First-principles data

Within DFT-r2SCAN, the (010) surface plane of Sc$_{2}$S$_{2}$Te (Immm) (slab thickness = 7.6 Å) is found to have a surface energy of 0.43 J/m². Within DFT-r2SCAN, the (010) surface plane of W$_{3}$Ti (Immm) (slab thickness = 4.4 Å) is found to have a surface energy of 3.05 J/m². The (110) surface of Sr4ZnIn (P4/mmm) (11.2 Å film) was studied in SOGGA (remark: doubtful: it includes the strain energy of another functional's geometry), where its surface energy equals 0.51 J/m². Within PET-OMat-S (machine-learned potential), the (110) surface of Mn2ZnGa (Fm-3m) (4.1 Å film) is found to have a surface energy of 1.27 J/m². The (100) surface plane of Nb$_{2}$TaSi$_{2}$ (P4/mbm) (slab thickness = 13.4 Å) was studied in DFT-HSE06 (remark: doubtful: it includes the strain energy of another functional's geometry), where its surface energy equals 2.68 J/m². The (100) surface of Ta2WMo8 (C2/m) (15.5 Å film) was studied in DFT-HSE06 (remark: doubtful: it includes the strain energy of another functional's geometry), where its surface energy equals 3.61 J/m². Within DFT-PBEsol, the (100) surface plane of MnMgSi (P4/nmm) (slab thickness = 7.6 Å) is found to have a surface energy of 1.77 J/m². Within WC, the (110) surface plane of RhMo$_{2}$V$_{3}$ (P4/mmm) (slab thickness = 8.6 Å) (remark: doubtful: it includes the strain energy of another functional's geometry) is found to have a surface energy of 2.77 J/m².